{"formula": "Ti3HfCN3", "sg": "P4/mmm", "xc": "PBEsol", "mean density of states in a window of roughly ±0.4 eV centred on E_F [states/eV per atom]": 0.389}
{"formula": "FeCo2NiB2", "sg": "Cm", "xc": "LDA", "mean density of states in a window of roughly ±0.4 eV centred on E_F [states/eV per atom]": 0.967, "DOS spin polarization near E_F [%]": -47.90, "maximum spin magnetic moment on a single atom [μB]": 2.112}
{"formula": "WIr3O8", "sg": "Immm", "xc": "PBE", "mean density of states in a window of roughly ±0.4 eV centred on E_F [states/eV per atom]": 0.453}
{"formula": "TlAlPSb", "sg": "P3m1", "xc": "PBEsol", "mean density of states in a window of roughly ±0.4 eV centred on E_F [states/eV per atom]": 0.246}
{"formula": "Zr3CN2", "sg": "I4/mmm", "case": "neutral V_N, 30-atom host supercell", "xc": "RPBE", "mean density of states in a window of roughly ±0.4 eV centred on E_F [states/eV per atom]": 0.264}
{"formula": "WMoCuAl5", "sg": "P4/mmm", "case": "neutral Mo_Cu, 32-atom host supercell", "xc": "PBEsol", "mean density of states in a window of roughly ±0.4 eV centred on E_F [states/eV per atom]": 0.359}
{"formula": "gold", "sg": "Im-3m", "xc": "PBEsol", "mean density of states in a window of roughly ±0.4 eV centred on E_F [states/eV per atom]": 0.280}
{"formula": "AgAl", "sg": "Pm", "case": "Ga_Al (site 2 of 4), on 1 of 16 sublattice sites", "xc": "r²SCAN", "mean density of states in a window of roughly ±0.4 eV centred on E_F [states/eV per atom]": 0.287}
{"formula": "HfZr2TiN2", "sg": "Amm2", "case": "neutral Ti vacancy, 24-atom cell", "xc": "PBE", "mean density of states in a window of roughly ±0.4 eV centred on E_F [states/eV per atom]": 0.600}
{"formula": "Pt3Fe", "sg": "P4/mmm", "xc": "r²SCAN", "mean density of states in a window of roughly ±0.4 eV centred on E_F [states/eV per atom]": 0.715, "maximum spin magnetic moment on a single atom [μB]": 3.632, "measured": "Pt3Fe (phase not stated): ordered moment 3.3 μB (for Fe)"}
{"formula": "MoReS4", "sg": "C2/m", "xc": "PBE", "mean density of states in a window of roughly ±0.4 eV centred on E_F [states/eV per atom]": 0.413}
{"formula": "Al3N2P", "sg": "P3m1", "case": "C_N (site 4 of 4), 8.33% C-doped", "xc": "r²SCAN", "mean density of states in a window of roughly ±0.4 eV centred on E_F [states/eV per atom]": 0.059}
{"formula": "ZrTi7N4", "sg": "Amm2", "xc": "PBEsol", "mean density of states in a window of roughly ±0.4 eV centred on E_F [states/eV per atom]": 0.528}
{"formula": "W3Mo2", "sg": "Fmmm", "xc": "LDA", "mean density of states in a window of roughly ±0.4 eV centred on E_F [states/eV per atom]": 0.581}
{"formula": "tetragonal Ba-122", "sg": "I4/mmm", "case": "P_As, on 1 of 10 sublattice sites", "xc": "r²SCAN", "mean density of states in a window of roughly ±0.4 eV centred on E_F [states/eV per atom]": 0.641}
{"formula": "MoCoAl10", "sg": "R-3", "case": "Zn substituting for Al (next to 9 Al and 3 Co), 10% Zn", "xc": "LDA (VWN)", "mean density of states in a window of roughly ±0.4 eV centred on E_F [states/eV per atom]": 0.363}
{"formula": "tungsten mononitride", "sg": "P3m1", "case": "C_N, biaxial ε_∥ = +1.2% on (0001), doping level 1/18", "xc": "AM05", "mean density of states in a window of roughly ±0.4 eV centred on E_F [states/eV per atom]": 0.505}
{"formula": "Ni2Al5", "sg": "I4/mmm", "case": "Zn_Al (4-fold site), 20% Zn-doped", "xc": "LDA", "mean density of states in a window of roughly ±0.4 eV centred on E_F [states/eV per atom]": 0.376}
{"formula": "TaNb3Mo2", "sg": "P-3m1", "xc": "LDA", "mean density of states in a window of roughly ±0.4 eV centred on E_F [states/eV per atom]": 0.841}
{"formula": "cubic Laves phase HfFe2", "case": "neutral V_Fe, 24-atom host supercell", "xc": "PBE", "mean density of states in a window of roughly ±0.4 eV centred on E_F [states/eV per atom]": 0.897, "DOS spin polarization near E_F [%]": -9.13, "net spin magnetisation per cell [μB]": 21.91, "maximum spin magnetic moment on a single atom [μB]": 1.873}
{"formula": "Be2Ir4GaAl", "sg": "R-3m", "case": "neutral Be-on-Ga antisite, 32-atom cell", "xc": "PBEsol", "mean density of states in a window of roughly ±0.4 eV centred on E_F [states/eV per atom]": 0.399}
{"formula": "Hf2Ti2CN3", "sg": "R3m", "case": "Zr substituting for Hf (next to 6 N), 12.5% Zr", "xc": "SCAN", "mean density of states in a window of roughly ±0.4 eV centred on E_F [states/eV per atom]": 0.333}
{"formula": "CSi7", "sg": "Amm2", "xc": "GFN1-xTB (tight binding)", "mean density of states in a window of roughly ±0.4 eV centred on E_F [states/eV per atom]": 0.173}
{"formula": "Co3NiSi4", "sg": "R3", "case": "Au_Ni, on 1 of 4 sublattice sites", "xc": "WC", "mean density of states in a window of roughly ±0.4 eV centred on E_F [states/eV per atom]": 0.380}